DFT results

We ran Stillinger-Weber (force field) on Cd3ZnTeS3 (#25) and found that its V/N is 26 A^3/atom.
We ran LDA on CsRbK4Te2H2 (#139) and found that its heat of formation is -0.7 eV atom⁻¹.
We ran mTASK on Pb2Cd2SSe3 (#6) (sheared by +1.2% between the [001] and [010] axes) and found that its calculated energy gap is 1.3 eV.
When Li2GaO2F (#164) is calculated with LDA, the heat of formation is -2.6 eV atom⁻¹.